Calculated properties

When hexagonal SrAlSi (P-6m2) is calculated with r2SCAN meta-GGA, the reflectance (450 nm) is 41 %, the reflectance (550 nm) is 38 %, the reflectance (633 nm) is 29 % and the reflectance (650 nm) is 27 %. When hexagonal NbMnB4 (P6/mmm) is calculated with r2SCAN meta-GGA, the states at the Fermi level is 0.28 per eV per atom. We ran r2SCAN shifted to the HSE06 gap on Pb3Si2O7 (R-3c) and found that its refractive index at long wavelengths is 1.98, its electronic permittivity is 3.90, its refractive index at 589 nm is 2.03, its birefringence at long wavelengths is 0.008, its birefringence at 589 nm is 0.010 and its Abbe number is 24. In the lab, it shows a refractive index of 2.07 (barysilite, at 589 nm, in the basal plane). When Zr2MnAl3 (P63/mmc) is calculated with r2SCAN meta-GGA, the largest spin moment within a sphere is 3.49 μB and the best other order less best altermagnet is -81 meV per magnetic atom. When monoclinic Pb2V3O9 (Cc) is calculated with r2SCAN+U, the hole mass (along b) is 19 m_e, the hole mass (at 14° from a) is 20 m_e and the hole mass (at 14° from the normal to the ab plane) is 28 m_e. We ran r2SCAN meta-GGA on YCo2Ga5 (Immm) and found that its wavelength (dip in reflectance) is 530 nm and its reflectance (dip in reflectance) is 45 %. When triclinic C12H20ClN5 (P-1) is calculated with r2SCAN+rVV10, the mean Bader basin volume (C) is 7.6 Å³, the mean Bader basin volume (H) is 6.6 Å³, the mean Bader basin volume (N) is 13.5 Å³ and the mean Bader basin volume (Cl) is 27.5 Å³. When C16H16I2O14Zn2 (C2) is calculated with r2SCAN+rVV10, the mean Bader basin volume (Zn) is 9.3 Å³, the mean Bader basin volume (H) is 3.3 Å³, the mean Bader basin volume (C) is 8.9 Å³, the mean Bader basin volume (O) is 16.7 Å³ and the mean Bader basin volume (I) is 48.0 Å³. We ran r2SCAN meta-GGA on tetragonal RhPt3Zn4 (P4/mmm) and found that its nearest neighbours (Pt–Zn) is 2.61 Å and its nearest neighbours (Rh–Zn) is 2.61 Å. We ran r2SCAN meta-GGA on orthorhombic CuMnTiS4 (Imma) and found that its states at the Fermi level is 0.27 per eV per atom. When monoclinic Ti5TaO12 (C2/m) is calculated with r2SCAN+U, the nearest neighbours (Ti–O) is 1.91 Å and the nearest neighbours (Ta–O) is 1.97 Å. When hexagonal Sc4AlGeN2 (P-6m2) is calculated with r2SCAN meta-GGA, the field gradient Vzz (Al) is -5.46 ×10²¹ V/m², the field gradient's asymmetry (Al) is 0.00, the quadrupole coupling size (Al) is 19.4 MHz, the highest NQR line (Al) is 5.81 MHz, the field gradient Vzz (Ge) is -23.9 ×10²¹ V/m² and the field gradient's asymmetry (Ge) is 0.00.